| compound | symmetry | system | theory | remark | result |
|---|---|---|---|---|---|
| SrBiCuOSe2 | P21/m | holes | r2SCAN + spin-orbit coupling | The undoped crystal's own electrons and holes change the coefficient by 10 μV/K or more up to 10¹⁸ per cm³ at 600 K and up to 10¹⁹ at 900 K, and the second set's often at heavier doping and lower temperature too. Those values, of which some even have their sign reversed, hang on the gap, and on giving electrons and holes the same relaxation time. r2SCAN usually makes a gap too narrow. HSE06 gives these bands a gap of 1.40 eV | maximum power factor divided by relaxation time at 300 K 8.9 ×10¹⁰ W/(m K² s); maximum power factor divided by relaxation time at 600 K 20 ×10¹⁰ W/(m K² s); maximum power factor divided by relaxation time at 900 K 26 ×10¹⁰ W/(m K² s) |
| Ca3BN3 | P4/mmm | at T = 600 K | r²SCAN | - | median mean free path of heat-carrying phonons 8.4 nm; median group velocity of heat-carrying phonons 3.6 km s⁻¹; thermal-conductivity-weighted median phonon lifetime 2.3 ps |